Relaxed structures from a DFT study of CH2OH adsorbed on Mo(321) precovered with 10.8 F per nm²

They can include metastable forms and reference structures, such as a clean host or a free molecule. Learned potentials proposed many of the starting structures, and made any amorphous part.

A slab (CF12H3Mo66O), relaxed in rev-vdW-DF2 with the first 30 atoms held:
83
Lattice="9.9571 0 0 -1.9914 11.1768 0 0 0 25" pbc="T T F"
Mo 0 0 6
Mo 7.966 1.863 6
Mo 5.974 3.726 6
Mo 3.983 5.588 6
Mo 1.991 7.451 6
Mo 0 9.314 6
Mo 2.987 0.532 6.841
Mo 0.996 2.395 6.841
Mo 8.961 4.258 6.841
Mo 6.97 6.121 6.841
Mo 4.978 7.983 6.841
Mo 2.987 9.846 6.841
Mo 5.974 1.065 7.683
Mo 3.983 2.927 7.683
Mo 1.991 4.79 7.683
Mo 0 6.653 7.683
Mo 7.966 8.516 7.683
Mo 5.974 10.379 7.683
Mo 8.961 1.597 8.525
Mo 6.97 3.46 8.525
Mo 4.978 5.322 8.525
Mo 2.987 7.185 8.525
Mo 0.996 9.048 8.525
Mo -0.996 10.911 8.525
Mo 3.983 0.266 9.366
Mo 1.991 2.129 9.366
Mo 0 3.992 9.366
Mo 7.966 5.854 9.366
Mo 5.974 7.717 9.366
Mo 3.983 9.58 9.366
Mo 6.99 0.808 10.205
Mo 5.002 2.67 10.218
Mo 3.011 4.527 10.217
Mo 1.017 6.4 10.208
Mo -0.973 8.267 10.207
Mo 6.982 10.124 10.197
Mo 0.051 1.303 11.094
Mo 8.018 3.164 11.09
Mo 6.018 5.035 11.088
Mo 4.025 6.896 11.095
Mo 2.027 8.768 11.105
Mo 0.035 10.617 11.052
Mo 1.021 3.737 11.848
Mo -0.979 5.601 11.839
Mo 6.983 7.468 11.839
Mo 4.987 0.006 11.881
Mo 3.014 1.849 11.896
Mo 4.988 9.332 11.854
Mo 7.965 0.415 12.719
Mo 5.976 2.271 12.714
Mo 3.969 4.127 12.745
Mo 1.965 5.986 12.737
Mo -0.025 7.851 12.737
Mo 7.938 9.719 12.729
Mo 1.018 1.159 13.527
Mo 8.991 3.033 13.525
Mo 7.007 4.898 13.512
Mo 4.994 6.746 13.514
Mo 3.023 8.574 13.528
Mo 1.056 10.503 13.704
Mo 3.939 1.547 14.383
Mo 1.975 3.403 14.38
Mo -0.006 5.25 14.365
Mo 7.951 7.106 14.357
Mo 5.976 8.994 14.352
Mo 3.966 10.839 14.369
F 9.034 1.249 14.648
F 7.088 3.131 14.629
F 5.071 4.965 14.642
F 1.032 8.562 14.599
F -1.026 10.5 14.604
F 3.083 6.816 14.682
F 5.571 1.28 15.689
F 3.203 2.774 15.915
F 1.176 4.544 15.913
F -0.797 6.412 15.893
F 7.167 8.262 15.889
F 5.352 10.262 15.854
C 1.447 10.821 15.962
O 2.678 10.08 16.213
H 0.591 10.206 16.28
H 3.424 0.562 16.571
H 3.127 10.416 17.014

A slab (CF12H3Mo66O), relaxed in rev-vdW-DF2 with the first 30 atoms held:
83
Lattice="9.9571 0 0 -1.9914 11.1768 0 0 0 25" pbc="T T F"
Mo 0 0 6
Mo 7.966 1.863 6
Mo 5.974 3.726 6
Mo 3.983 5.588 6
Mo 1.991 7.451 6
Mo 0 9.314 6
Mo 2.987 0.532 6.841
Mo 0.996 2.395 6.841
Mo 8.961 4.258 6.841
Mo 6.97 6.121 6.841
Mo 4.978 7.983 6.841
Mo 2.987 9.846 6.841
Mo 5.974 1.065 7.683
Mo 3.983 2.927 7.683
Mo 1.991 4.79 7.683
Mo 0 6.653 7.683
Mo 7.966 8.516 7.683
Mo 5.974 10.379 7.683
Mo 8.961 1.597 8.525
Mo 6.97 3.46 8.525
Mo 4.978 5.322 8.525
Mo 2.987 7.185 8.525
Mo 0.996 9.048 8.525
Mo -0.996 10.911 8.525
Mo 3.983 0.266 9.366
Mo 1.991 2.129 9.366
Mo 0 3.992 9.366
Mo 7.966 5.854 9.366
Mo 5.974 7.717 9.366
Mo 3.983 9.58 9.366
Mo 6.988 0.807 10.214
Mo 4.997 2.664 10.208
Mo 3.012 4.529 10.21
Mo 1.023 6.399 10.21
Mo -0.976 8.263 10.209
Mo 6.981 10.128 10.2
Mo 0.022 10.641 11.03
Mo 0.037 1.321 11.103
Mo 8.012 3.168 11.084
Mo 6.032 5.03 11.093
Mo 4.032 6.897 11.1
Mo 2.029 8.773 11.078
Mo 6.995 7.475 11.833
Mo 2.997 1.841 11.863
Mo 1.008 3.754 11.865
Mo -0.959 5.579 11.877
Mo 4.986 9.31 11.861
Mo 2.996 11.175 11.86
Mo 7.948 0.415 12.741
Mo 5.937 2.261 12.731
Mo 3.955 4.122 12.726
Mo 1.971 6.054 12.744
Mo 0.008 7.883 12.711
Mo 7.962 9.73 12.733
Mo 1.037 1.179 13.53
Mo 6.992 4.905 13.507
Mo 5.07 6.74 13.53
Mo 3.03 8.61 13.549
Mo 9.059 3.007 13.65
Mo 1.01 10.382 13.591
Mo 2.062 3.435 14.348
Mo 3.986 10.846 14.34
Mo 3.978 1.542 14.376
Mo -0.038 5.277 14.376
Mo 8.008 7.143 14.367
Mo 6.036 8.983 14.351
F 6.964 3.062 14.54
F 8.994 1.149 14.636
F 3.128 6.759 14.605
F -0.992 10.567 14.623
F 5.073 4.96 14.658
F 9.194 3.681 15.624
C 1.252 9.581 15.648
F 1.534 4.846 15.743
O 2.624 9.072 15.723
F 5.298 10.198 15.843
F 5.213 0.851 15.875
F 3.262 2.737 15.897
F -0.722 6.529 15.905
F 7.219 8.283 15.908
H 0.552 8.761 15.869
H 2.737 8.342 16.369
H 1.134 10.379 16.401

A slab (CF12H3Mo66O), relaxed in rev-vdW-DF2 with the first 30 atoms held:
83
Lattice="9.9571 0 0 -1.9914 11.1768 0 0 0 25" pbc="T T F"
Mo 0 0 6
Mo 7.966 1.863 6
Mo 5.974 3.726 6
Mo 3.983 5.588 6
Mo 1.991 7.451 6
Mo 0 9.314 6
Mo 2.987 0.532 6.841
Mo 0.996 2.395 6.841
Mo 8.961 4.258 6.841
Mo 6.97 6.121 6.841
Mo 4.978 7.983 6.841
Mo 2.987 9.846 6.841
Mo 5.974 1.065 7.683
Mo 3.983 2.927 7.683
Mo 1.991 4.79 7.683
Mo 0 6.653 7.683
Mo 7.966 8.516 7.683
Mo 5.974 10.379 7.683
Mo 8.961 1.597 8.525
Mo 6.97 3.46 8.525
Mo 4.978 5.322 8.525
Mo 2.987 7.185 8.525
Mo 0.996 9.048 8.525
Mo -0.996 10.911 8.525
Mo 3.983 0.266 9.366
Mo 1.991 2.129 9.366
Mo 0 3.992 9.366
Mo 7.966 5.854 9.366
Mo 5.974 7.717 9.366
Mo 3.983 9.58 9.366
Mo 6.992 0.806 10.198
Mo 4.993 2.675 10.221
Mo 3.01 4.534 10.203
Mo 1.008 6.407 10.197
Mo -0.975 8.26 10.217
Mo 6.985 10.117 10.219
Mo 0.058 1.315 11.103
Mo 8.012 3.163 11.055
Mo 6.008 5.058 11.071
Mo 4.02 6.904 11.089
Mo 2.014 8.796 11.071
Mo 0.044 10.627 11.084
Mo 1.018 3.731 11.845
Mo -0.991 5.595 11.848
Mo 4.995 9.328 11.85
Mo 3.016 1.872 11.88
Mo 6.966 7.439 11.881
Mo 2.999 11.174 11.876
Mo 7.923 0.471 12.744
Mo 5.967 2.351 12.692
Mo 1.944 6.036 12.675
Mo 7.924 9.728 12.746
Mo 4.004 4.19 12.776
Mo -0.018 7.881 12.752
Mo 1.036 1.185 13.537
Mo 7.057 4.827 13.482
Mo 3.019 8.544 13.544
Mo 8.961 3.055 13.551
Mo 4.915 6.726 13.55
Mo 1.11 10.476 13.668
Mo 0.072 5.313 14.339
Mo 5.995 9.003 14.323
Mo 4.039 10.958 14.333
Mo 3.97 1.571 14.363
Mo 2.005 3.431 14.359
Mo 7.999 7.164 14.352
F 9.074 1.203 14.627
F -0.968 10.515 14.564
F 4.419 5.064 14.742
F 1.119 8.62 14.667
F 3.86 7.582 15.234
C 7.973 3.537 15.59
O 6.863 4.496 15.635
F 1.322 11.139 15.638
F 5.602 1.253 15.72
F 5.251 10.228 15.831
H 7.594 2.544 15.865
F 3.234 2.765 15.888
H 6.014 4.066 15.873
F 1.214 4.552 15.904
F -0.747 6.439 15.873
F 7.204 8.307 15.867
H 8.707 3.877 16.336

A slab (CF12H3Mo66O), relaxed in rev-vdW-DF2 with the first 30 atoms held:
83
Lattice="9.9571 0 0 -1.9914 11.1768 0 0 0 25" pbc="T T F"
Mo 0 0 6
Mo 7.966 1.863 6
Mo 5.974 3.726 6
Mo 3.983 5.588 6
Mo 1.991 7.451 6
Mo 0 9.314 6
Mo 2.987 0.532 6.841
Mo 0.996 2.395 6.841
Mo 8.961 4.258 6.841
Mo 6.97 6.121 6.841
Mo 4.978 7.983 6.841
Mo 2.987 9.846 6.841
Mo 5.974 1.065 7.683
Mo 3.983 2.927 7.683
Mo 1.991 4.79 7.683
Mo 0 6.653 7.683
Mo 7.966 8.516 7.683
Mo 5.974 10.379 7.683
Mo 8.961 1.597 8.525
Mo 6.97 3.46 8.525
Mo 4.978 5.322 8.525
Mo 2.987 7.185 8.525
Mo 0.996 9.048 8.525
Mo -0.996 10.911 8.525
Mo 3.983 0.266 9.366
Mo 1.991 2.129 9.366
Mo 0 3.992 9.366
Mo 7.966 5.854 9.366
Mo 5.974 7.717 9.366
Mo 3.983 9.58 9.366
Mo 6.995 0.819 10.21
Mo 5 2.675 10.216
Mo 3.014 4.533 10.203
Mo 1.017 6.402 10.218
Mo -0.97 8.257 10.213
Mo 6.991 10.128 10.206
Mo 0.042 1.322 11.093
Mo 8.013 3.17 11.076
Mo 6.024 5.036 11.102
Mo 4.029 6.894 11.087
Mo 2.034 8.773 11.072
Mo 0.048 10.623 11.082
Mo 5.001 0.004 11.844
Mo 3.005 1.88 11.843
Mo 4.998 9.332 11.835
Mo 1.009 3.734 11.881
Mo -0.975 5.584 11.894
Mo 6.985 7.465 11.851
Mo 7.951 0.422 12.74
Mo 5.946 2.27 12.735
Mo 1.971 6.012 12.687
Mo -0.011 7.865 12.75
Mo 7.944 9.732 12.735
Mo 3.941 4.169 12.783
Mo 1.005 1.097 13.485
Mo 7.003 4.881 13.496
Mo 4.97 6.757 13.512
Mo 3.045 8.587 13.529
Mo 1.046 10.475 13.52
Mo 9.078 3.011 13.635
Mo 5.992 9.008 14.334
Mo 3.98 1.486 14.361
Mo 2.067 3.424 14.383
Mo -0.024 5.339 14.392
Mo 7.954 7.15 14.351
Mo 3.994 10.853 14.359
F 9.053 1.154 14.644
F 7.01 3.074 14.579
F 5.085 4.983 14.663
F 1.135 8.713 14.673
F -0.864 10.533 14.671
F 3.576 7.32 15.169
F -0.504 3.629 15.627
H 2.086 6.657 15.708
F 5.229 0.826 15.889
F 3.118 2.44 15.934
F -1.095 6.29 15.939
F 7.184 8.319 15.87
F 5.191 10.136 15.878
O 1.407 5.985 15.96
C 2.11 4.73 16.124
H 3.174 4.921 16.338
H 1.645 4.202 16.971
